Simulation summary

When ordered CdAl0.5Ga1.5Se4 (No. 5) is calculated with HSE06 (remark: doubtful: it includes the strain energy of another functional's geometry), the CdGa2Se4–CdAl2Se4 mixing energy (I-4 endmembers as reference) is 0.235 meV/atom.